DFT-r2SCAN predicts that In2AuCuPd2Zr2 (P-4m2, no. 115) has an electron occupation of the 5d subshell per gold atom of 9.5, a mean energy of the filled gold 5d states measured from the Fermi level of -5.33 eV, an electron occupation of the 5s subshell per indium atom of 1.2, a mean energy of the filled indium 5s states measured from the Fermi level of -6.46 eV, an electron occupation of the 5p subshell per indium atom of 2.6 and a mean energy of the filled indium 5p states measured from the Fermi level of -3.10 eV.
DFT-r2SCAN gives EuGa3B4O12 (C2, no. 5) an electron occupation of the 4p subshell per gallium atom of 0.8, a band center ε_4p − E_VBM of occupied Ga states of -4.63 eV, an electron occupation of the 2p subshell per boron atom of 1.0, a band center ε_2p − E_VBM of occupied B states of -4.67 eV, an electron occupation of the 2p subshell per oxygen atom of 4.9 and a band center ε_2p − E_VBM of occupied O states of -3.03 eV.
r²SCAN+rVV10 predicts that At3Cl2 (P1, no. 1) has an electron occupation of the 6p subshell per astatine atom of 4.7, a band center ε_6p − E_VBM of occupied At states of -2.10 eV, an electron occupation of the 3p subshell per chlorine atom of 5.4 and a band center ε_3p − E_VBM of occupied Cl states of -3.28 eV.
DFT-r2SCAN gives PtSbS (P2_13, no. 198) an electron occupation of the 5d subshell per platinum atom of 8.9, a mean energy of the filled platinum 5d states measured from the Fermi level of -4.12 eV, an electron occupation of the 5s subshell per antimony atom of 1.7, a mean energy of the filled antimony 5s states measured from the Fermi level of -9.91 eV, an electron occupation of the 5p subshell per antimony atom of 2.9 and a mean energy of the filled antimony 5p states measured from the Fermi level of -4.64 eV.
DFT-r2SCAN predicts that MnTiP (P-62m, no. 189) has an electron occupation of the 3d subshell per titanium atom of 3.1, a mean energy of the filled titanium 3d states measured from the Fermi level of -2.29 eV, an electron occupation of the 3d subshell per manganese atom of 5.9, a mean energy of the filled manganese 3d states measured from the Fermi level of -2.29 eV, an electron occupation of the 3p subshell per phosphorus atom of 3.9 and a mean energy of the filled phosphorus 3p states measured from the Fermi level of -4.93 eV.
r²SCAN+U predicts that Tutton salt Cs2Mn(SeO4)2·6H2O has an electron occupation of the 4p subshell per selenium atom of 1.4, a band center ε_4p − E_VBM of occupied Se states of -6.33 eV, an electron occupation of the 2p subshell per oxygen atom of 5.0 and a band center ε_2p − E_VBM of occupied O states of -4.03 eV.
DFT-r2SCAN gives K5NbC8N8 (I-4, no. 82) an electron occupation of the 3p subshell per potassium atom of 6.0, a band center ε_3p − E_VBM of occupied K states of -13.99 eV, an electron occupation of the 4d subshell per niobium atom of 4.1, a band center ε_4d − E_VBM of occupied Nb states of -3.99 eV, an electron occupation of the 2p subshell per carbon atom of 2.5 and a band center ε_2p − E_VBM of occupied C states of -5.06 eV.
DFT-r2SCAN gives IrCsP4O12 (P2_1, no. 4) an electron occupation of the 2p subshell per oxygen atom of 4.8 and a band center ε_2p − E_VBM of occupied O states of -4.92 eV.
DFT-r2SCAN predicts that Cs2AlF5 (Pmn21) has an electron occupation of the 5p subshell per cesium atom of 5.9, a band center ε_5p − E_VBM of occupied Cs states of -4.99 eV, an electron occupation of the 3p subshell per aluminum atom of 0.5, a band center ε_3p − E_VBM of occupied Al states of -3.50 eV, an electron occupation of the 2p subshell per fluorine atom of 5.7 and a band center ε_2p − E_VBM of occupied F states of -1.94 eV.
DFT-r2SCAN gives AlNb4C2As (P-6m2, no. 187) an electron occupation of the 4d subshell per niobium atom of 4.1, a mean energy of the filled niobium 4d states measured from the Fermi level of -3.42 eV, an electron occupation of the 3p subshell per aluminum atom of 2.1, a mean energy of the filled aluminum 3p states measured from the Fermi level of -2.87 eV, an electron occupation of the 2p subshell per carbon atom of 3.1 and a mean energy of the filled carbon 2p states measured from the Fermi level of -4.70 eV.
DFT-r2SCAN gives Cs3K2YF9 (P-3m1) an electron occupation of the 2p subshell per fluorine atom of 5.7 and a mean energy of the filled fluorine 2p states measured from the Fermi level of -0.86 eV.
DFT-r2SCAN gives Ca4AcO(BO3)3 (Cm) an electron occupation of the 6d subshell per actinium atom of 1.1, a band center ε_6d − E_VBM of occupied Ac states of -2.33 eV, an electron occupation of the 5f subshell per actinium atom of 0.5, a band center ε_5f − E_VBM of occupied Ac states of -1.82 eV, an electron occupation of the 2p subshell per boron atom of 1.1 and a band center ε_2p − E_VBM of occupied B states of -4.16 eV.